According to r2SCAN+rVV10, Cl diffusion in bulk Cu (remark: the same calculation in r2SCAN missed its lab check) has an energy of the substitutional Cl above the most stable state of Cl there of 0.00 eV and an energy of the pair of substitutional Cl and a vacancy on Cu sites above the most stable state of Cl there of 0.39 eV.